First-principles data

PtCuBe2 (space group I4/mmm, no. 139); r2SCAN; computed band gap: 0.00 eV
Ta2W2Al11 (space group C2/m, no. 12), wavelength: 633, thickness: 10; r2SCAN, from the optical spectrum; plasma frequency of the Drude term: 1.72 eV